Simulation summary

| crystal | space group | system | theory | result |
|---|---|---|---|---|
| RuCoNi<sub>2</sub>Si<sub>8</sub> | R-3m | - | vdW-DF2 | density of states within about 0.4 eV of the Fermi energy 0.276 states/eV per atom |
| Mo<sub>6</sub>SnGa | P4/mmm | - | HSE06 | density of states within about 0.2 eV of the Fermi energy 0.579 states/eV per atom |
| Pb<sub>4</sub>CdTe<sub>5</sub> | C2/m | - | HSE06 | calculated direct gap E<sub>g</sub>,dir 1.410 eV |
| Sn2SiGe2 | R3m | +1.2% biaxial strain in the (0001) plane | TM | density of states within about 0.2 eV of the Fermi energy 0.087 states/eV per atom |
| RhCo<sub>3</sub>Ni | Imm2 | - | r2SCAN | density of states within about 0.4 eV of the Fermi energy 1.052 states/eV per atom; maximum atom-resolved spin moment 1.946 Bohr magnetons |
| Sc<sub>5</sub>PdSn<sub>4</sub> | P4/mmm | - | r2SCAN+SOC | calculated VBM–CBM gap 0.00 eV |
| double perovskite Sr2AlTaO6 | Fm-3m | +2% uniaxial strain along [110], other dimensions held | SevenNet-l3i5 (machine-learned potential) | total energy per atom referenced to zero strain 4.605 meV per atom; uniaxial stress (tension positive) 5.958 GPa |
| PdFeCl4 | I-4 | spins 90° spiral | HSE06 | net magnetic moment μ 0.00 Bohr magnetons per atom |